DFT results

Crystal	Space group	Case	Theory	Result
Sc7V9O24	P1	-	r2SCAN+U with independent particles and r2SCAN+U's gap	spread of the onset of absorption between polarisations 0.32 eV; electronic permittivity by independent particles 5.25; absorption coefficient at 589 nm 3.88 per μm; limiting solar efficiency of a film 30 nm thick 4.55 %
BaNb2O6	Pmma	(100)-oriented surface	DFT (r2SCAN)	surface energy 0.8 J/m²